Simulation summary

Compound  System  Functional  Remark  Core-level Mn 2p3/2 binding energy (from the vacuum level of the adsorbate-free surface, calibrated to one measured line) [eV]
α-cristobalite SiO2(101) slab with single (Q3) silanols at a coverage of 4.9 nm⁻²  Mn atom (in HMnS; bonded to S, and to 2 O of the surface) of the adsorbed product of the step O-Mn(EtCp)* + H2S → O-Mn(SH)* + EtCpH (earlier: Mn(EtCp)2 binds at O-H and loses EtCp as EtCpH), 0.61 nm⁻² coverage  HSE06 ΔSCF on r2SCAN+rVV10 geometries  its lab check passed, but had no case like this; its calibration, in a metal, may not carry over; the product may have lower forms; less sure, as electrons probably drifted into a level that the hole pulls down; about the mean of a spin-split line; less sure for a transition metal in a compound  647.26